## amorphous InGaZnO4 (cooled at 270 K/ps), In atom (with a share of the trapped electrons; neighbours O at 2.08, 2.10 and 2.23 Å; nearest metal Zn at 2.66 Å; 1.57 Å from the defect) at an O vacancy holding one H (charge -1; as H on metal; the missing O was bonded to 1 In and 3 Zn; nearest metals In at 1.6 Å, In at 1.8 Å, Zn at 2.0 Å, Zn at 3.6 Å and In at 3.9 Å)
LAK ΔSCF on r²SCAN geometries results
remark: not checked against measurements; a learned potential made the glass; metals trap two of the electrons, and in HSE06 such forms are almost never as stable as charge +1; includes a lasting rearrangement of the glass; without the cell's charged background, about 0.2 eV higher per unit of positive charge
In 3d core-level shift (CLS) from the mean In binding energy in the pristine film: 0.41 eV